dissociative electron capture by gaseous CF3SH to give CF2SH + F⁻, parent molecule: trifluoromethanethiol by r²SCAN-D4//ωB97X-D3(BJ) (remark: not checked against measurements) → 0 K thermochemical limit for the reaction 1.74 eV
gas-phase dissociative ionization e⁻ + GeH2(NMe2) → GeH(NMe2) + H⁺ + 2 e⁻ by CCSD(T)//ωB97X-D3(BJ) (remark: not checked against measurements) → 0 K thermochemical limit for the reaction 15.25 eV
gas-phase ion-pair formation e⁻ + MoCp(NO) → MoCp⁺ + NO⁻ + e⁻ by r²SCAN-D4//ωB97X-D3(BJ) (remark: not checked against measurements; a ground state's spin is unsure) → 0 K thermochemical limit for the reaction 9.40 eV
dissociative electron attachment to gas-phase Sn(O2CH)2 forming O2CH⁻ and Sn(O2CH) by B2GP-PLYP-D3(BJ)//ωB97X-D3(BJ) (remark: not checked against measurements) → 0 K thermochemical limit for the reaction 0.80 eV
gas-phase negative ion formation via e⁻ + Ti(SiCl3)Cl3 → Ti(SiCl3)Cl2⁻ + Cl by r²SCAN-D4//ωB97X-D3(BJ) (remark: not checked against measurements) → 0 K thermochemical limit for the reaction 1.75 eV
gas-phase dipolar dissociation e⁻ + SBr → S⁺ + Br⁻ + e⁻ by CCSD(T)//ωB97X-D3(BJ) (remark: not checked against measurements) → 0 K thermochemical limit for the reaction 9.38 eV
gas-phase ion-pair formation e⁻ + B(CH2SiMe3)Cl2 → B(CH2SiMe3)Cl⁺ + Cl⁻ + e⁻ by PBE0-D3(BJ)//ωB97X-D3(BJ) (remark: not checked against measurements) → 0 K thermochemical limit for the reaction 7.73 eV
the gas-phase dissociative electron attachment e⁻ + CHI3 → CI3 + H⁻ by CCSD(T)//ωB97X-D3(BJ) (remark: not checked against measurements) → 0 K thermochemical limit for the reaction 3.13 eV
the gas-phase dissociative ionization e⁻ + Ga(CH2SiMe3)Cl2 → GaCl2⁺ + CH2SiMe3 + 2 e⁻ by PBE0-D3(BJ)//ωB97X-D3(BJ) (remark: not checked against measurements) → 0 K thermochemical limit for the reaction 11.38 eV
gas-phase dissociative electron attachment e⁻ + Mg(NH2)(OiPr) → Mg(OiPr) + NH2⁻ by ωB97M-V//ωB97X-D3(BJ) (remark: not checked against measurements) → 0 K thermochemical limit for the reaction 2.95 eV
gas-phase dissociative ionization e⁻ + Si(tBu)Cl3 → SiCl3⁺ + tBu + 2 e⁻ by r²SCAN-D4//ωB97X-D3(BJ) (remark: not checked against measurements) → 0 K thermochemical limit for the reaction 11.21 eV
gas-phase dissociative electron attachment e⁻ + RuCpMe → RuCp⁻ + CH3 by ωB97M-V//ωB97X-D3(BJ) (remark: not checked against measurements; a ground state's spin is unsure) → 0 K thermochemical limit for the reaction 2.40 eV